## antipolar orthorhombic Pbca Hf0.5Zr0.5O2 with a cobalt cation fraction of 6.25% and a compensating oxygen-vacancy concentration of 3.12% of O sites, cell and ions relaxed to zero stress, single Hf15Zr15Co2O62 SQS cell
r2SCAN+rVV10 results
mean Bader charge of Co: 1.36 e
mean Bader charge of Hf: 2.72 e
mean Bader charge of Zr: 2.69 e
mean Bader charge of O: -1.35 e

## cobalt-doped HfO2, monoclinic P21/c polymorph, 6.25% cation-site substitution, 3.12% of O sites vacant as compensation, cell and ions relaxed to zero stress, single Hf30Co2O62 SQS cell
r2SCAN+rVV10 results
mean Bader charge of Co: 1.36 e
mean Bader charge of Hf: 2.72 e
mean Bader charge of O: -1.36 e

## polar Pca2₁ phase of ZrO2 with 3.12 cat.% Co and compensating vacancies on 1.56% of O sites, cell and ions relaxed to zero stress, single Zr31CoO63 SQS cell
r2SCAN+rVV10 results
mean Bader charge of Co: 1.36 e
mean Bader charge of Zr: 2.69 e
mean Bader charge of O: -1.34 e